Within PBEsol, Pt replacing Pd in Ca3PdAg2 in P4/mmm, #123 (on 1 of 4 sublattice sites) is found to have a density of states within about 0.4 eV of the Fermi energy of 0.551 states/eV per atom.
Within HISS, the (100) MgTaRh2 surface in I4/mmm, #139 (8.4 Å thick film) is found to have a WF of 4.5 eV.